At the HSEsol level, tetragonal Ir2LaB2N in I4/mmm, tetragonal shows a density of states N(E) averaged over approximately EF ± 0.4 eV of 0.114 states/eV per atom.